| formula | system | functional | remark | formation energy (charge 0) [eV] | formation energy (charge -1) [eV] | formation energy (charge -2) [eV] |
|---|---|---|---|---|---|---|
| an interstitial O2 molecule in amorphous In-Ga oxide (In:Ga = 1:2) | mean over sites beside voids, Fermi level at the conduction band minimum, against O2 gas | HSE06 hybrid DFT | a learned potential made the glass; not checked against measurements, and a related check on crystals missed; without dispersion | 1.53 | 0.56 | -0.07 |